baddeleyite-type hafnium dioxide, defect pair of substitutional Ti on the Hf site and substitutional S on the O site (Ti_Hf–S_O), charge -1, spin 1/2, on the O site with 3 Hf at a mean 2.08 Å, about C1 symmetry, nucleus: S with 1 Ti at 2.31 Å and 2 Hf at 2.40 to 2.49 Å, part of the defect, 2.31 Å from the atom with the most spin / r²SCAN on HSE06 geometries / quadrupole coupling eQVzz/h of ³³S: -4.44 MHz / net spin on the atom (in its Voronoi cell): 0.015 electrons